{"compound": "SiO₂(101) (α-cristobalite, 4.9 single silanols/nm²)", "system": "reaction O-SiHCl2* + N2O → O-SiCl2(OH)* + N2 (oxidant's insertion; following O-H* + SiHCl3 → O-SiHCl2* + HCl; the grafted Si is bonded to one O of the surface), 1.63 nm² cell", "method": "r2SCAN+rVV10", "remark": "not checked against measurements", "ΔE‡ relative to the adsorbed reactants [eV]": 2.05, "saddle-point energy relative to the reactant asymptote [eV]": 1.78, "reverse barrier height measured from the adsorbed product state [eV]": 5.71, "largest energy rise from any state to any later state along the reaction coordinate, including product desorption [eV]": 2.05}
{"compound": "a-InZnO (In:Zn = 2:1)", "system": "In atom (bonded to 5 O; 3.96 Å from the defect) at an O vacancy holding two H (charge +2; as one H on metal and a hydroxyl; the missing O was bonded to 4 In; nearest metals In at 1.9 Å, In at 2.4 Å, In at 2.5 Å, In at 2.9 Å and Zn at 3.5 Å)", "method": "r2SCAN", "remark": "such values missed their lab check, which had only other elements; a learned potential made the glass", "indium-115 quadrupolar coupling C_Q [MHz]": 413, "ηQ": 0.08}
{"compound": "NNb", "space_group": "P6̄m2", "system": "Au diffusing by the vacancy mechanism, on N's site, paired with a vacancy of N", "method": "r2SCAN", "QTAIM charge of Au in the ground-state configuration [e]": -1.01, "magnetic moment of Au in the lowest-energy state [μB]": 0, "defect relaxation volume in the ground state [Å³]": 17.0, "shortest Au-Nb distance in the lowest-energy state [Å]": 2.41, "shortest Au-N distance in the lowest-energy state [Å]": 2.69}
{"compound": "rutile (O₂Ti)", "system": "Os(Ti) defect, charge 0, spin 1, about D2h symmetry, nucleus: O with 2 Ti at 1.90 to 1.97 Å and 1 Os at 2.01 Å, 2.01 Å from the atom with the most spin, mean of 4 alike", "method": "HSE06", "¹⁷O Fermi contact term [MHz]": -1.57, "uniaxial hyperfine constant b of the oxygen-17 nucleus (A∥ = a + 2b) [MHz]": -4.29, "¹⁷O quadrupole coupling constant [MHz]": -3.91, "quadrupolar asymmetry parameter ηQ": 0.39, "Voronoi spin population of the atom [electrons]": 0.053, "atomic p spin population ρp (PAW sphere) [electrons]": 0.031}
{"compound": "carbon-depositing step CCHCHCC* → CCHCHC* + C* on the (100) face of iridium", "method": "optB88-vdW//rev-vdW-DF2", "remark": "the same calculation in rev-vdW-DF2 missed its lab check", "forward activation barrier from the adsorbed reactant [eV]": 1.49}
{"compound": "Si(111) capped by a monolayer of Cl, one on each topmost Si", "system": "etch step (*Si)3SiCl + H(g) → (*Si)2SiHCl + *Si• (H• breaking the Si-Si back bond), 1.15 nm² cell", "method": "HSE06-D3(BJ)//r2SCAN+rVV10 with a ωB97M-V cluster correction", "remark": "not checked against measurements", "adsorption energy of the unreacted molecule (negative = exothermic) [eV]": 0.02, "reaction energy relative to the separated reactants [eV]": -0.54}
{"compound": "unsaturated Si bond with three Si back-bonds near the SiO₂/Si₀.₇₅Ge₀.₂₅(001) interface, Si₀.₇₅Ge₀.₂₅ being strained to Si", "system": "0.8 Å into the Si0.75Ge0.25 from interface 2, total charge 0, reaction: Si-H + NH3 → Si-NH2 + H2", "method": "RPBE + transition-state theory with a kT/h prefactor", "remark": "one path at one site in one model; not checked against measurements", "log10(kf/s⁻¹) with zero-point energy correction at 125 °C": 3.3, "log10(kf/s⁻¹) with zero-point energy correction at 400 °C": 7.5, "log10 of the reverse-reaction rate per second with zero-point vibrational energy correction, 125 °C": 2.0, "log10 of the reverse-reaction rate per second with zero-point vibrational energy correction, 400 °C": 6.7}
{"compound": "hydroxylated α-Al₂O₃(0001) with a bridging OH density of 15.3 nm⁻²", "system": "band of the umbrella of CH3 bonded to C (2 modes per cell) at the reacting site after the step Ru(dmbd)(CO)3 → Ru(dmbd)(CO)2* + CO (dmbd = 2,3-dimethylbutadiene), 1.4 nm² cell", "method": "r2SCAN+rVV10", "remark": "such values missed their lab check in r2SCAN+rVV10; the product may have lower forms", "harmonic wavenumber of the lowest mode in the band [cm^-1]": 1396, "ω_harm (highest mode of the band) [cm^-1]": 1400}
{"compound": "ZrO2", "space_group": "P42/nmc", "system": "cleavage on the (100) plane, tetragonal structure", "method": "r2SCAN", "remark": "this method missed its lab check; may depend on the slab's thickness; leaves out plastic flow and lattice trapping", "ideally brittle (Griffith) mode I toughness, minimised over crack front orientation [MPa m^0.5]": 0.73, "Griffith fracture toughness K_Ic (max. over crack front orientations) [MPa m^0.5]": 0.96}
{"compound": "adsorbed Ru(acac)2(CO)₂ → adsorbed Ru(acac)(CO)₂ + adsorbed acac on Ru(101̄5) pre-covered by Si at 5.9 nm⁻²", "system": "1.69 nm² cell, acac: acetylacetonate", "method": "harmonic transition-state theory on RPBE//rev-vdW-DF2", "remark": "DFT didn't follow the whole path; may be too fast, as any rise to the separated fragments isn't counted", "log10 of the reaction probability per gas-surface collision at 300 °C": -20.3}
{"compound": "bare Cu(100)", "system": "ordered monolayer of the alcohol C4H10O (R-OH → RO* + ½ H2, R = butyl), 3.94 molecules per nm², 1 per cell", "method": "r2SCAN+rVV10 on rev-vdW-DF2 geometries", "remark": "not checked against measurements", "reaction energy per molecule relative to the uncoated surface and gas-phase molecules (negative = favorable) [eV]": -0.88, "work function of the bare surface [eV]": 4.66}
{"compound": "reaction Si₃H₈* → SiH₃SiH₂* + SiH₃* on the Ni/Si termination of NiSi(111) precovered by CH₂CHCH₂ at 1.7 per nm²", "system": "1.16 nm² cell", "method": "harmonic transition-state theory on rev-vdW-DF2", "remark": "this method missed its lab check on clean surfaces' barriers; getting through the layer probably has a higher barrier; the saddle is mainly another motion than the bond's breaking", "log₁₀ of the forward rate constant kf (s⁻¹) at 200 °C": 9.6, "log₁₀ of the forward rate constant kf (s⁻¹) at 300 °C": 9.7, "log₁₀ of the forward rate constant kf (s⁻¹) at 400 °C": 9.8, "lg(k_rev/s⁻¹) at 300 °C, site-normalised, unit coverages": -1.6, "log10 γ (reaction probability per gas-phase collision with the surface, no blocking by the layer, 300 °C)": -1.6}
{"compound": "wurtzite OZn", "system": "nearest-neighbor Ag(Zn)–Ga(Zn) pair, charge +1, spin 1/2, about C1 symmetry, nucleus: Ag with 4 O at 2.08 to 2.43 Å, part of the defect and with the most spin", "method": "HSE06", "Voronoi spin population of the atom [electrons]": 0.443, "spin-up minus spin-down s occupation in the atom's PAW sphere [electrons]": -0.003, "atomic p spin population ρp (PAW sphere) [electrons]": 0.004, "d-projected spin magnetization within the atom's PAW sphere [electrons]": 0.427}
{"compound": "zinc-blende ZnS(110), with one H2S for each top Zn, a third of them split into SH and H", "system": "reaction S-H* + ZnEt2 → S-ZnEt* + C2H6 (first ligand exchange), 1.22 nm² cell", "method": "r2SCAN+rVV10", "remark": "the reference surface relaxed to a lower form", "q_Bader of the reacting H atom at the TS [e]": 0.20, "q_Bader of the reacting Zn atom at the TS [e]": 0.86, "q_Bader of the reacting C atom at the TS [e]": -0.34}
{"compound": "zinc-blende BP", "system": "Taᵢ defect, charge +1, no free-carrier scattering", "method": "PBEsol (partly with r2SCAN force constants) + T-matrix and Boltzmann transport", "remark": "the same calculation in r2SCAN missed its lab check on dopants that give free carriers; from a small supercell, whose images affect the defect strongly", "lattice thermal conductivity κL (300 K, 1e17 defects/cm³) [W m-1 K-1]": 483, "300 K lattice thermal conductivity at a defect density of 1E18 cm-3 [W m-1 K-1]": 412, "phononic thermal conductivity at 300 K with 1 × 10¹⁹ defects per cubic centimetre [W m-1 K-1]": 232, "κph (T = 300 K, N_def = 1 × 10²⁰ cm⁻³) [W m-1 K-1]": 74.8}
{"compound": "a-GaZnO (Ga:Zn = 1:1)", "system": "Zn atom (bonded to 4 O at 1.94 to 2.01 Å) (the higher in coupling of 2 such), defect-free, quenched sample 8", "method": "r2SCAN", "remark": "such values missed their lab check; a learned potential made the glass", "zinc-67 quadrupolar coupling C_Q [MHz]": -8.3, "ηQ": 0.87}
{"compound": "amorphous In-Ga-Zn-O (In:Ga:Zn = 1:4:1)", "system": "O atom (bonded to 1 In and 2 Ga; 3.03 Å from the defect) at interstitial H (charge +1; as a hydroxyl; nearest metals Ga at 2.4 Å, Ga at 2.4 Å, Ga at 2.8 Å, Zn at 3.0 Å and Ga at 3.1 Å)", "method": "HSE06 on r2SCAN geometries", "remark": "such values missed their lab check; a learned potential made the glass", "electric quadrupole coupling constant C_Q of the O-17 nucleus [MHz]": 5.48}
{"compound": "reaction of adsorbed SiI with adsorbed H to give adsorbed HI and adsorbed Si on the (110) surface of CoSi₂ terminated by both Co and Si", "method": "RPBE//rev-vdW-DF2", "remark": "only an estimate, as no saddle converged", "activation barrier from reactants adsorbed at infinite separation [eV]": 1.58}
{"compound": "4H-CSi", "space_group": "P6₃mc", "system": "nearest-neighbor As(Si)–S(C) pair, in its lowest form at each charge", "method": "DD-r2SCAN", "remark": "the pair may not be bound; its two charges lie on unlike sites or axes; not checked against measurements", "(3+/2+) thermodynamic transition level above the valence band edge [eV]": 1.42, "pressure dependence of the (+3/+2) level above EV, d(ET − EV)/dP [meV/GPa]": 10, "linear pressure coefficient of E_CBM − ε(+3/+2) [meV/GPa]": -7}
{"compound": "β-Ga₂O₃", "space_group": "C2/m", "system": "nearest-neighbor Fe(Ga)–N(O) pair, charge +1, spin 5/2, on the Ga site with 6 O at a mean 2.00 Å and the O site with 3 Ga at a mean 1.87 Å, about Cs symmetry, nucleus: Ga with 6 O at 1.93 to 2.07 Å, 3.07 Å from the atom with the most spin, mean of 2 alike", "method": "HSE06", "nuclear quadrupole coupling constant (NQCC) of gallium-69 [MHz]": 10.3, "quadrupolar asymmetry parameter ηQ": 0.25, "Voronoi spin population of the atom [electrons]": 0.003, "spin-up minus spin-down s occupation in the atom's PAW sphere [electrons]": 0.001, "atomic p spin population ρp (PAW sphere) [electrons]": 0.001, "d-projected spin magnetization within the atom's PAW sphere [electrons]": 0.001}
{"compound": "InP", "space_group": "F-43m", "system": "ordered alloy with Bi on 1 of 8 P sites, neutral In8P7Bi cell of symmetry F-43m, in tension along [111], other stresses relaxed", "method": "r2SCAN", "true stress at 1% tensile strain [GPa]": 1.00, "true stress at 2.5% tensile strain [GPa]": 2.47, "true stress at 5% tensile strain [GPa]": 4.82, "true stress at 7.5% tensile strain [GPa]": 6.97, "true stress at 10% tensile strain [GPa]": 8.77, "true stress at 12.5% tensile strain [GPa]": 10.0}
{"compound": "product complex of the gas-phase ligand exchange MoH2Cp2 + TiCl4 → MoHCp2Cl + TiHCl3", "system": "singlet", "method": "ωB97X-D3(BJ)", "Mo–H distance (bond broken in the reaction) [Å]": 3.15, "Mo-H Mayer bond order (bond broken by the reaction)": 0.00, "Ti–Cl distance (bond broken in the reaction) [Å]": 2.46, "Ti-Cl Mayer bond order (bond broken by the reaction)": 0.53, "d(Mo–Cl) for the bond formed by the reaction [Å]": 2.47, "Mayer bond index of the Mo-Cl bond that the reaction creates": 0.67}
{"compound": "tausonite (O₃SrTi)", "system": "As(O) defect, in the growth that favours it most, with chemical potentials relative to the elements of -0.14 eV for As and -4.27 eV for O", "method": "r2SCAN with HSE06 band edges", "remark": "not checked against measurements", "E_f(q = +6, EF = E_VBM) [eV]": -7.86, "E_f(q = +2, EF = E_VBM) [eV]": -0.22}
{"compound": "a-InZnO (In:Zn = 1:2)", "system": "O atom (neighbours Zn at 1.93 Å (which has 4 O), In at 2.05 Å (5 O), In at 2.13 Å (6 O); 3.23 Å from the defect) at an O vacancy (charge +2; the missing O was bonded to 3 Zn; nearest metals Zn at 2.1 Å, Zn at 2.2 Å, Zn at 2.8 Å, Zn at 2.8 Å and Zn at 3.2 Å)", "method": "r2SCAN with a full core hole", "remark": "such values missed their lab check; a learned potential made the glass", "O K-edge XAS onset shift vs. the same atom in the defect-free structure [eV]": -0.37, "O K-edge XAS centroid shift vs. the same atom in the defect-free structure [eV]": 0.02}
{"compound": "zinc-blende GaAs", "space_group": "F-43m", "system": "Sn on Ga's site next to a vacancy of Ga, net spin 2 μB at charge 0 and 1 μB at charge -1", "method": "HISS", "mass-weighted lattice relaxation ΔQ between the 0 and -1 charge states [amu^½ Å]": 3.88, "largest atomic displacement between the 0 and -1 charge states [Å]": 0.32}
{"compound": "Tl-doped 4H-SiC (P6₃mc, 1.3×10²¹ cm⁻³, 2.78% of C sites substituted)", "system": "periodic array of neutral dopants, site beside 4 Si (hexagonal), at the undoped r2SCAN lattice, site symmetry 3m, no spin-orbit coupling", "method": "r2SCAN", "remark": "not checked against measurements; another form is close in energy, and other methods may prefer it", "thallium character of the conduction band edge [%]": 7.1, "spin splitting at the bottom of the conduction band (E_minority − E_majority) [eV]": 0.017}
{"compound": "solid Sc(C12H19N2)(C5H5)2 (C12H19N2 has SMILES CC(C)N=C([N-]C(C)C)C1=CC=CC1)", "system": "molecular crystal, space group P21/c, 4 formula units per primitive cell, hypothetical packing copied from the Y analogue", "method": "r2SCAN+rVV10//rev-vdW-DF2", "remark": "the same calculation in rev-vdW-DF2 missed its lab check on differences between like compounds", "magnitude of the static lattice energy (vibrations neglected) [kJ mol⁻¹]": 139.9, "enthalpy of sublimation at 298 K, estimated as the static sublimation energy minus 2RT [kJ mol⁻¹]": 134.9}
{"compound": "extra Ni atom in amorphous SiOₓ with x = 1.5", "system": "charge -1, Fermi level at mid-gap, mean over cells' lowest sites", "method": "r2SCAN+rVV10 on r2SCAN geometries", "remark": "not checked against measurements; the glass is a bond-switching model", "insertion energy relative to bulk Ni [eV]": 2.40, "E_sol vs. isolated Ni atom [eV]": -2.45}
{"compound": "a-GaZnO (Ga:Zn = 1:2)", "system": "Zn atom (bonded to 4 O; 3.74 Å from the defect) at an O vacancy (charge 0; the missing O was bonded to 3 Ga; nearest metals Ga at 1.4 Å, Ga at 1.7 Å, Ga at 2.4 Å, Zn at 3.4 Å and Zn at 3.7 Å)", "method": "r2SCAN", "remark": "such values missed their lab check; a learned potential made the glass; includes a lasting rearrangement of the glass", "zinc-67 quadrupolar coupling C_Q [MHz]": 11.3, "ηQ": 0.83}
{"compound": "m-HfO₂", "system": "nearest-neighbor Si(Hf)–Nᵢ pair, charge +2, spin 1/2, about C1 symmetry, nucleus: O with 1 N at 1.32 Å and 3 Hf at 2.26 to 2.74 Å, 1.32 Å from the atom with the most spin", "method": "DD-PBE0 on HSE06 geometries", "¹⁷O Fermi contact term [MHz]": -14.6, "uniaxial hyperfine constant b of the oxygen-17 nucleus (A∥ = a + 2b) [MHz]": -23.7, "¹⁷O quadrupole coupling constant [MHz]": -13.3, "Voronoi spin population of the atom [electrons]": 0.126}
{"compound": "interstitially incorporated O close to where the SiO₂ film meets the 4H-SiC(11̄00) substrate", "system": "0.1 Å into the amorphous SiO2 from interface 2, bonded to 1 C + 2 Si at charge +2, bonded to 2 Si at charge -2", "method": "HSE06", "remark": "one site in one model; this method missed its lab check", "defect level (+2/+1) above EV of 4H-SiC [eV]": 0.28, "+2/+1 ionization level below the CBM of 4H-SiC [eV]": 2.86, "(+2/+1) charge transition level above the VBM of amorphous SiO₂ [eV]": 2.77, "depth of the (+2/+1) defect level below the conduction band edge of amorphous SiO₂ [eV]": 4.70, "defect level (+1/0) above EV of 4H-SiC [eV]": 0.99, "+1/0 ionization level below the CBM of 4H-SiC [eV]": 2.14}
{"compound": "a-InGaZnO₄ terminated by OH at an areal density of 6.9 nm⁻²", "system": "band of the symmetric Si-Cl stretch of Cl bonded to Si (mixed with the skeletal bend at Si bonded to two Cl, O and Si; Si-Si stretch of Si bonded to three Cl and Si; the 3rd highest in wavenumber of 3 such; one mode per cell) at the reacting site after the step O-H* + Si2Cl6 → O-Si(SiCl3)Cl2* + HCl (SiCl3 = trichlorosilyl), 1.2 nm² cell", "method": "PBEsol", "remark": "such values missed their lab check in r2SCAN+rVV10; one small patch, and a learned potential made the glass; the product may have lower forms", "harm. freq. [cm^-1]": 340}